First-principles data

1. gallium substituting for aluminum near the interface of amorphous Al2O3 on amorphous InGa3Zn2O8, a-Al2O3 side, 5.1 Å from interface 1, site with 6 O nearest neighbors: TASK (remark: one site in one model; shallow levels aren't counted) charge state stable throughout the band gap of amorphous InGa3Zn2O8 0.00 e
2. hydroxylated wurtzite ZnO(0001), with 5.6 bridging OH per nm², ordered monolayer of the aminosilane C12H29NSi (O-H* + R-SiMe2(NMe2) → O-SiMe2R* + HNMe2, R = octyl), Γ = 2.22 molecules nm⁻², 2/cell: optB88-vdW on rev-vdW-DF2 geometries (remark: this kind of calculation missed its lab check; the polar slab has an unscreened field; such changes were mostly too negative) change in work function after coating, taken as the vacuum-level step with band bending neglected 0.66 eV